Calculated properties

PtAl (C2/m, #12); HISS (remark: doubtful: it includes the strain energy of another functional's geometry); energy relative to the P213 structure 80.24 meV/atom
cobalt monosilicide (CoSi) (C2/m, #12); AM05 (remark: doubtful: it includes the strain energy of another functional's geometry); energy relative to the P213 structure 96.32 meV/atom